r²SCAN+rVV10//rev-vdW-DF2 predicts that the reaction Rh(acac)3(g) + 5/2 SiH2Cl2(g) → RhSi(s) + 3 CH3CCH(g) + 3/2 SiCl2(g) + 3 CH2CO(g) + 2 HCl(g) + 3 H2O(g) (acac: acetylacetonate) (remark: this method missed its lab check, putting depositions too far uphill) has an E_elec(products) − E_elec(reactants) of 12.57 eV, a reaction free energy ΔG(T = 200 °C, pi = 1 bar for each gas) of 4.79 eV, a reaction free energy ΔG(T = 300 °C, pi = 1 bar for each gas) of 3.30 eV and a reaction free energy ΔG(T = 400 °C, pi = 1 bar for each gas) of 1.83 eV.
PBEsol ΔSCF on r²SCAN+rVV10 geometries gives a Hf atom (in ClHHfO; bonded to O and Cl, and to 3 O of the surface) of the adsorbed product of the step (O)2HfCl2* + H2O → (O)2HfCl(OH)* + HCl (earlier: HfCl4 binds at O-H and loses Cl as HCl, then the grafted group loses Cl as HCl to another O-H) on amorphous SiO2 with 4.1 OH groups/nm² (coverage 0.69 per nm²) (remark: its lab check passed, but had no case like this; one small patch, and a learned potential made the glass; the surface is metastable, as it has a lower form; its calibration, in a metal, may not carry over; the product may have lower forms; less sure for a transition metal in a compound) a Hf 4f7/2 BE (vs. E_vac of the adsorbate-free surface, one-point calibration to experiment) of 22.70 eV.
ωB97M-V//ωB97X-D3(BJ) predicts that the H-loss channel forming MgH⁻ in DEA to gaseous MgH2 (remark: not checked against measurements) has a thermochemical threshold at 0 K of 2.23 eV.
LAK ΔSCF on r²SCAN geometries gives a Zn atom (neighbours O at 1.92, 1.94 and 1.96 Å; H at 1.70 Å; nearest metal Ga at 2.95 Å; 1.7 Å from the defect) at an O vacancy holding one H (charge -1; as H on metal; the missing O was bonded to 2 In and 1 Zn; nearest metals In at 1.7 Å, In at 2.1 Å, Zn at 2.1 Å, In at 3.4 Å and In at 3.5 Å) in amorphous In-Ga-Zn oxide (In:Ga:Zn = 4:2:3) (remark: not checked against measurements; a learned potential made the glass; metals trap two of the electrons, and in HSE06 such forms are almost never as stable as charge +1; without the cell's charged background, about 0.2 eV higher per unit of positive charge) a Zn 2p core-level binding energy shift relative to the Zn average in the defect-free film of -0.33 eV.
r²SCAN+rVV10 predicts that an unsupported (100) nanosheet comprising 8 cationic layers of t-HfO2 (P42/nmc) (indexed on a 3.6 × 3.6 × 5.2 Å cell, with 2 H2O taken up on each face per 37 Å² cell) (remark: not checked against measurements) has an average metal–oxygen bond distance for surface O bonded to 3 cations of 2.09 Å, an average q_Bader of surface O bound to 3 cations of -1.31 e, an average metal–OH bond length of surface μ_1-OH of 2.08 Å, an average Bader charge per surface OH with 1 cation neighbor of -0.70 e, an average metal–OH bond length of surface μ_2-OH of 2.21 Å and an avg. OH Bader charge (at the surface, bound to 2 cations) of -0.70 e.
ωB97X-D3(BJ) predicts that the reactant complex of the gas-phase oxidative addition Rh(C2H4)Cp + H2O → RhH(C2H4)Cp(OH) (singlet) has a S − ΣS(free reactants) at 298 K, 1 bar of -142.4 J/(mol K) and a total Hirshfeld charge of the reactant 1 fragment of -0.16 e.
ωB97X-D3(BJ) gives the gas-phase oxidative addition Ir(acac)(CO) + N2H4 → Ir(acac)(NH2)2(CO) (acac: acetylacetonate) (remark: spin-contaminated) an activation entropy at 298 K and 1 bar relative to the separated reactants on the singlet surface of -164.7 J/(mol K) and a ZPE(TS) − ΣZPE(isolated reactants) for the singlet path of -6.2 kJ/mol.
r²SCAN+rVV10 predicts that the reaction P=O + HF → P(F)-OH of one molecule with one P=O bond in P2O5-SiO2 glass with an atomic ratio Si:P of 8:1 (model composition Si32P4O74) (at one 1.45 Å bond picked for a low transition state, with the attacked P bonded to 4 O, and the double bond's O to 1 P, at the transition state) (remark: the glass is a bond-switching model; other bonds change too; the highest of 2 saddles) has a net atomic charge on the attacked P (Bader) of 3.78 e, a net charge of the double-bond O atom (Bader partitioning) of -1.40 e, an AIM charge on the fluorine atom from the reactant molecule of -0.82 e and a Bader charge on the transferred H atom of 0.68 e.
DD-PBE0 predicts that self-trapped holes (a peroxide at charge +2) in amorphous InGaZnO4 of low density (5.53 g/cm³) (on atoms within a few Å of an O site at the top of the valence band, originally bonded to Zn at 1.92 Å, Zn at 1.93 Å, Zn at 2.03 Å, In at 2.13 Å, Fermi level at the conduction band minimum, against the perfect film) (remark: a learned potential made the glass; not checked against measurements, and a related check on crystals missed; one site in one model) has a defect formation energy, q = +2 of 4.73 eV.
RPBE predicts that the (101)[010] symmetric tilt grain boundary in C11b WSi2 (pulled along its normal at 0 K with the lateral lattice held, 24-site bicrystal 3.2 Å across at its narrowest with boundaries 12 Å apart, 450 eV cutoff, strain counted from the clean bicrystal's length, tension positive) has a stress along the loading direction at 0% strain of 0.4 GPa, a stress along the loading direction at 3% strain of 12.0 GPa, a stress along the loading direction at 6% strain of 21.2 GPa, a stress along the loading direction at 9% strain of 27.9 GPa, a stress along the loading direction at 12% strain of 32.5 GPa and a stress along the loading direction at 15% strain of 34.8 GPa.
r²SCAN on HSE06 geometries predicts that a vacancy of N in beta-Si3N4 (P63/m) (charge 0, spin 1/2, on the N site with 3 Si at a mean 1.73 Å, about Cs symmetry, nucleus: N with 3 Si at 1.73 to 1.76 Å, 4.25 Å from the atom with the most spin, mean of 2 alike) (remark: in a test radical the isotropic part was over 25% off the all-electron value) has an isotropic ¹⁴N hfcc of 7.98 MHz and a nitrogen-14 anisotropic hyperfine parameter (A∥ − a)/2 of 1.04 MHz.
HSE06 gives polar orthorhombic (Pca21) ZrO2 with Sr on 6.25% of the cation sites and compensating vacancies on 3.12% of the O sites, with the dopants filling adjacent cation planes in turn, normal to the polar phase's b axis (stress-free, Zr30Sr2O62 cell, single domain, axis 1 the long one and 3 along the polarization as counted from fluorite) (remark: not checked against measurements) an e33 of -1.23 C m⁻², an e31 of -2.00 C m⁻², an e32 of -1.71 C m⁻², an e15 of -0.73 C m⁻² and an e24 of 0.34 C m⁻².
PBEsol + non-self-consistent spin-orbit coupling on rescaled r²SCAN geometries gives a freestanding (100) thin film (t = 3.04 nm) of rhodium (Fm-3m) (16 atomic layers) a DOS at EF of 1.36 states/(eV atom).
PW6B95-D3(BJ)//ωB97X-D3(BJ) predicts that O + SiH2Cl2 → OH + SiHCl2 (abstraction, gas phase) (remark: the same calculation in ωB97M-V missed its lab check on activation energies) has a Δ‡H at 298 K (triplet PES, referenced to separated reactants) of -7.7 kJ/mol.
r2SCAN predicts that a Zn atom (bonded to 4 O; 3.93 Å from the defect) at an O vacancy holding one H (charge +1; as H on metal; the missing O was bonded to 3 In and 1 Zn; nearest metals Zn at 2.0 Å, In at 2.1 Å, In at 2.2 Å, In at 2.7 Å and Zn at 2.8 Å) in amorphous indium-zinc oxide (1:3 In:Zn) (remark: such values missed their lab check; a learned potential made the glass) has a nuclear quadrupole coupling constant C_Q of ⁶⁷Zn of -24.3 MHz and an asymmetry ηQ of the quadrupole coupling tensor of 0.55.
PBE0-D3(BJ)//ωB97X-D3(BJ) predicts that the gas-phase dissociative ionization e⁻ + CMe4 → tBu + CH3⁺ + 2 e⁻ (parent molecule: neopentane) has a thermochemical threshold at 0 K of 13.46 eV.
harmonic transition-state theory on r²SCAN+rVV10//rev-vdW-DF2 gives the surface reaction SiF2(CH3)2_ads → SiF(CH3)2_ads + F_ads on single-crystal Mo(110) (remark: the same calculation in rev-vdW-DF2 missed its lab check on barriers) a log10(k1/s⁻¹), forward step, T = 200 °C of 6.8, a log10(k1/s⁻¹), forward step, T = 300 °C of 7.4, a log10(k1/s⁻¹), forward step, T = 400 °C of 7.9, a base-10 logarithm of the per-site reverse rate constant in s⁻¹ at 300 °C and unit coverages of 2.3 and a log10 of the reactive sticking coefficient at 300 °C of -3.6.
CCSD(T)//ωB97X-D3(BJ) gives PtCl2(CO)2 + SiH2Cl2 → Pt(SiHCl2)Cl(CO)2 + HCl (silylation, gas phase) (remark: not checked against measurements; a lower saddle may exist; its basis overbinds saddles with such heavy atoms, so the barrier is probably too low) an enthalpy of the singlet transition state for step 2 of 2 relative to the separated reactants at 298 K of 92.6 kJ/mol.
r2SCAN gives an O atom (bonded to 1 In, 1 Ga and 1 Zn; 1.82 Å from the defect) at an O vacancy holding two H (charge +2; as one H on metal and a hydroxyl; the missing O was bonded to 1 In, 1 Ga and 2 Zn; nearest metals Zn at 1.8 Å, Zn at 2.0 Å, Ga at 2.2 Å, In at 2.9 Å and Zn at 3.3 Å) in amorphous In-Ga-Zn-O (In:Ga:Zn = 2:1:2) (remark: such values missed their lab check; a learned potential made the glass) a C_Q (e²qQ/h) of ¹⁷O of 3.68 MHz and an asymmetry ηQ of the quadrupole coupling tensor of 0.41.
r2SCAN predicts that an unsupported Ø 1.91 nm nanowire with [001] axial orientation, made of copper dialuminide (I4/mcm) (96 atoms per repeat, as Al64Cu32) (remark: not checked against measurements) has an energy per atom relative to the bulk crystal at 0 K of 0.269 eV atom⁻¹ and an excess energy per unit nominal surface area at 0 K of 1.43 J m-2.
DD-PBE0 gives interstitial oxygen in amorphous indium gallium oxide (In:Ga = 3:1) (at a site where it rests at charge 0 as a peroxide ion, with O bonded to Ga at 2.07 Å, In at 2.25 Å, In at 2.61 Å, and O bonded to In at 2.05 Å, In at 2.19 Å, Fermi level at the conduction band minimum, against ½O2) (remark: a learned potential made the glass; not checked against measurements, and a related check on crystals missed; one site in one model) a defect formation energy, q = 0 of 1.04 eV and a defect formation energy, q = -2 of -0.62 eV.
r²SCAN-D4//ωB97X-D3(BJ) gives the gas-phase dissociative ionization e⁻ + GaMe2(OtBu) → GaMe2⁺ + OtBu + 2 e⁻ (remark: not checked against measurements) a thermochemical threshold at 0 K of 9.92 eV.
ωB97X-D3(BJ) gives gaseous GeCl3(acac)⁻ (doublet, anion of: (acetylacetonato)trichlorogermane) a highest chlorine atomic spin population (Hirshfeld) of 0.01 and a Hirshfeld spin population on the acetylacetonato ligand of 0.97.
rev-vdW-DF2//r²SCAN+rVV10 gives the reaction [C4H9O3P]H* + MoF6 → [C4H9O3P]MoF5* + HF at a full inhibitor layer of butylphosphonic acid (bound by BuPO3H2 → PC4H10O3* + ½ H2; 5.6 per nm²) on clean TiN (100) facet (1.78 nm² cell) (remark: not checked against measurements; from a constrained structure, not a true saddle; its electronic state is in doubt) an ETS relative to the separated reactants of 3.57 eV.
r²SCAN+rVV10 predicts that a free-standing (0001) film of 9 cation layers cut from layered hexagonal (P63/mmc) AlN (indexed on a 3.3 × 3.3 × 4.1 Å cell, bare) (remark: not checked against measurements; the k-mesh can miss a band edge) has an ionisation energy I (mean of top and bottom faces) of 5.34 eV, a mean electron affinity of the two faces of 1.53 eV and a computed band gap (counting any surface states) of 3.81 eV.
TASK on r²SCAN geometries predicts that GaN (space group P6_3mc) doped with 9.2×10²⁰ cm⁻³ of Zn replacing 2.08% of the Ga atoms (periodic array of neutral dopants, at the undoped r2SCAN lattice, no spin-orbit coupling) (remark: the same calculation in HSE06 missed its lab check) has a computed ΔEg (undoped host, same hole density, jellium background) of 0.028 eV, an optical band gap widening (undoped host, same hole concentration, jellium background) of 0.263 eV, a conductivity effective mass of the undoped host with an equal hole concentration in jellium of 1.41 m0 and an unscreened plasma energy of the undoped host at the same hole concentration with a jellium background of 0.945 eV.
HSE06 on r²SCAN geometries predicts that a Ga atom (bonded to 4 O and 1 H; to 5 O without the defect; 2.03 Å from the defect) at an O vacancy holding two H (charge +2; as one H on metal and a hydroxyl; the missing O was bonded to 1 In and 3 Ga; nearest metals Ga at 1.9 Å, Ga at 2.2 Å, Ga at 2.3 Å, In at 2.5 Å and Ga at 3.6 Å) in amorphous indium-gallium oxide (1:5 In:Ga) (remark: such values missed their lab check; a learned potential made the glass) has a nuclear quadrupole coupling constant C_Q of ⁷¹Ga of 19.3 MHz.
r²SCAN+rVV10 gives one NO molecule in amorphous fluorinated silicon oxide (SiOF) with 7 at.% fluorine (simulation cell Si36F8O68) (at one cell's bottleneck, centred 2.49 Å from the nearest atom of the undisturbed glass, closest contact N to F 2.58 Å, at the transition state) (remark: the glass is a bond-switching model; the search can miss sites where the gas takes an electron or reacts) a highest harmonic frequency of the guest (host atoms fixed) of 1980 1/cm, a 2nd highest guest harmonic frequency in the frozen-host approximation of 200 1/cm, an ω_harm of the guest (3rd highest mode, fixed host) of 170 1/cm, a rigid-host harmonic frequency ω of guest mode 4 (in descending order of frequency) of 140 1/cm and a rigid-host harmonic frequency ω of guest mode 5 (in descending order of frequency) of 120 1/cm.
ωB97X-D3(BJ) gives gaseous ZrO(OH)⁺ (singlet, cation of: hydroxooxozirconium) a Hirshfeld atomic charge of Zr of 1.45 e, a Hirshfeld charge on the terminal O atom bonded to the central Zr of -0.36 e and a Hirshfeld charge on the hydroxyl group of -0.09 e.
optB88-vdW//r²SCAN+rVV10 predicts that the reaction [C6H6N]* + Ru(tmm)(CO)3 → [C6H6N]Ru(tmm)(CO)2* + CO (Ru(tmm)(CO)3 = tricarbonyl(trimethylenemethane)ruthenium) at a full inhibitor layer of aniline (bound by aniline + OH* → C6H6N* + H2O; 2.7 per nm²) on amorphous TiO2 with 4.1 OH/nm² (1.46 nm² cell) (remark: not checked against measurements; one patch of a glass that a learned potential made) has a reaction energy from the separated reactants to the adsorbed products of -0.37 eV.
rev-vdW-DF2 gives solid Ga(C7H13N)Cl2H (C7H13N has SMILES C1CN2CCC1CC2) (molecular crystal, space group Pbcm, 4 formula units per primitive cell) an average length of the Ga–Cl bonds of 2.213 Å, an average length of the Ga–N bonds of 2.044 Å, a shortest intermolecular hydrogen–hydrogen contact distance of 2.10 Å, a closest intermolecular Cl···H contact of 2.77 Å, a closest intermolecular C···H contact of 2.91 Å and a closest intermolecular Ga···C contact of 4.26 Å.
r²SCAN+rVV10 predicts that monoclinic (P21/c) Hf0.5Zr0.5O2 with Ga on 12.5% of the cation sites and Ta on 12.5% of the cation sites (stress-free, one quasi-random Hf12Zr12Ga4Ta4O64 cell) has a one third of the trace of the static dielectric tensor at fixed strain of 19.7, a lowest principal static κ at fixed strain of 16.5, a middle principal static relative permittivity at fixed strain of 20.4 and a highest principal static relative permittivity at constant strain of 22.2.